Simulation summary

[r2SCAN+rVV10] alpha-cristobalite SiO2 (101) surface bearing 4.9 F per square nanometre, etch step (*O)SiF3 + CH3F(g) → *OCH3 + SiF4(g) (CH3F breaking the last Si-O back bond; once the site has reacted with 2 HF), simulation cell with a 1.63 nm² cross-section parallel to the surface: Bader charge of the reacting Si at the TS = 3.40 e, Bader charge of the reacting O at the TS = -1.54 e, Bader charge of the reacting C at the TS = 0.14 e, Bader charge of the reacting F at the TS = -0.79 e
[r2SCAN+rVV10] amorphous Si3N4 with 4.3×10¹⁴ cm⁻² NH2 and 4.3×10¹⁴ cm⁻² NH, reaction [C2H3O2]* + WCl5 → Cl* + [C2H3O2]WCl4 at a full inhibitor layer of acetic acid (bound by AcOH + NH2* → C2H3O2* + NH3; 4.3 per nm²), cell footprint 1.16 nm² (remark: one patch of a glass that a learned potential made; the slab has a lower form): net Bader charge of the reacting Si atom at the TS = 3.21 e, net Bader charge of the reacting O atom at the TS = -1.29 e, net Bader charge of the reacting W atom at the TS = 2.23 e, net Bader charge of the reacting Cl atom at the TS = -0.42 e